{"compound": "orthorhombic Ta3N5", "system": "Pt_Ta center, on the 8f site with 6 N neighbours at a mean 2.09 Å", "method": "r2SCAN with HSE06 band edges", "remark": "a further charge may be stable", "max. stable charge state q [e]": 3}
{"compound": "ferroelectric LiTaO3", "space_group": "R3c", "system": "Ce on Ta's site", "method": "HSE06", "remark": "not checked against measurements", "max. stable charge state q [e]": 3, "q_min (lowest stable charge state) [e]": -2}
{"compound": "ordered AlSb0.125As0.875", "space_group": "F-43m", "system": "Ti_Al center, an ordered alloy, on the 16e site with 4 As neighbours at a mean 2.48 Å", "method": "DD-RSH-CAM", "remark": "a charge may not be stable; this method missed its lab check", "max. stable charge state q [e]": 1}
{"compound": "CdI2-type HfS2", "system": "C_Hf center", "method": "DD-RSH-CAM", "max. stable charge state q [e]": 2, "q_min (lowest stable charge state) [e]": -2}
{"compound": "ordered Ga0.875Al0.125As", "space_group": "F-43m", "system": "Ru_Al center, an ordered alloy", "method": "DD-RSH-CAM", "max. stable charge state q [e]": 1, "q_min (lowest stable charge state) [e]": -2}
{"compound": "2H-MoTe2", "space_group": "P63/mmc", "system": "interstitial Ti", "method": "r2SCAN+rVV10 with HSE06 band edges", "remark": "a lower state may be missing", "max. stable charge state q [e]": 2}
{"compound": "rhombohedral BaTiO3", "system": "Cd_Ti center", "method": "r2SCAN with HSE06 band edges", "remark": "a further charge may be stable", "max. stable charge state q [e]": 0.00, "q_min (lowest stable charge state) [e]": -2}
{"compound": "cubic GaP", "system": "Te_P center", "method": "r2SCAN with HSE06 band edges", "remark": "this method missed its lab check", "max. stable charge state q [e]": 1, "q_min (lowest stable charge state) [e]": 0.00}
{"compound": "cubic perovskite SrTiO3", "system": "Rh_Sr center", "method": "r2SCAN with HSE06 band edges", "remark": "a further charge may be stable", "max. stable charge state q [e]": 3, "q_min (lowest stable charge state) [e]": -1}
{"compound": "ordered Hf0.5Zr0.5O2", "space_group": "Cmmm", "system": "Cd_Hf center", "method": "r2SCAN with HSE06 band edges", "remark": "a further charge may be stable", "max. stable charge state q [e]": 0.00, "q_min (lowest stable charge state) [e]": -2}
{"compound": "zircon (ZrSiO4)", "system": "Sr_Si center", "method": "r2SCAN with HSE06 band edges", "remark": "a further charge may be stable", "max. stable charge state q [e]": 0.00, "q_min (lowest stable charge state) [e]": -2}
{"compound": "ScAl7N8", "space_group": "Cm", "system": "interstitial Si, an ordered alloy", "method": "HSE06", "remark": "a lower state may be missing; the guest may have taken a host atom's site; this method missed its lab check", "max. stable charge state q [e]": 4}
{"compound": "rutile GeO2", "space_group": "P42/mnm", "system": "Au_i center", "method": "r2SCAN with HSE06 band edges", "remark": "a lower state may be missing; a charge may not be stable", "max. stable charge state q [e]": 5}
{"compound": "zinc blende ZnSe", "system": "Pd_i center", "method": "r2SCAN with HSE06 band edges", "remark": "a lower state may be missing; a further charge may be stable; a charge may not be stable", "max. stable charge state q [e]": 2}
{"compound": "ordered Mg0.5Zn0.5Se", "space_group": "P-4m2", "system": "Ru_Zn center, an ordered alloy", "method": "HSE06", "max. stable charge state q [e]": 2, "q_min (lowest stable charge state) [e]": -1}
{"compound": "orthorhombic Sb2Se3", "space_group": "Pnma", "system": "interstitial Ru", "method": "r2SCAN+rVV10 with HSE06 band edges", "remark": "a lower state may be missing; a further charge may be stable", "max. stable charge state q [e]": 3, "q_min (lowest stable charge state) [e]": -2}
{"compound": "rhombohedral Bi2Te3", "system": "In_Bi center", "method": "HSE06", "remark": "a further charge may be stable; this method missed its lab check", "max. stable charge state q [e]": 0.00}
{"compound": "ordered AlSb0.75As0.25", "space_group": "P-43m", "system": "Li_i center, an ordered alloy", "method": "HSE06", "remark": "a lower state may be missing; this method missed its lab check", "max. stable charge state q [e]": 1, "q_min (lowest stable charge state) [e]": 0.00}
{"compound": "Aurivillius-phase SrBi2Ta2O9", "space_group": "Cmc21", "system": "P_Bi center", "method": "DD-RSH-CAM", "remark": "a further charge may be stable", "max. stable charge state q [e]": 2, "q_min (lowest stable charge state) [e]": 0.00}